crystal & system & method & remark & log10 of the uptake rate on nitrided Si over that on SiO$_2$ at 150 °C & log10 of the uptake rate on nitrided Si over that on SiO$_2$ at 350 °C \\
\hline
Si(100)-(2×1), with one NH2 and one H on each dimer, and every NH2 on the same side of the row versus amorphous SiO2 with 4.1 OH per nm² & initial uptake of HfCl4 with no inhibitor, precursor at 10 Pa & transition-state theory on r²SCAN+rVV10 (no better than guessing on published processes) & this method missed its lab check on sticking probabilities; first steps on ideal surfaces, not a film's selectivity; one patch of a glass that a learned potential made; the slab has a lower form; this approach missed its lab check on selectivity; uptake on nitrided Si is rough & 0.0 & -1.8 \\